DFT results

transition-state theory on optB88-vdW//r2SCAN+rVV10 gives HfCl4 adsorbed on a full inhibitor layer of octylphosphonic acid (bound by OctPO3H2 + NH2* → PC8H18O3* + NH3; 4.3 per nm²), less one molecule per cell, on amorphous Si3N4 with 4.3 NH2 and 4.3 NH per nm² (1.16 nm² cell, gas at 10 Pa) (remark: not checked against measurements; one patch of a glass that a learned potential made; the reference layer relaxed to a lower form; the slab has a lower form; with estimated vibrations) a log₁₀ of the equilibrium fractional surface coverage of the undissociated molecule at 250 °C, reactions excluded of -8.7.